the study of a defect (r2SCAN, against HSE06's band edges) run on Ga3AlP4 [P-43m], Mg-on-Al substitution finished: defect formation energy E_f (E_F at midgap, most favorable chemical potentials) = 0.56 eV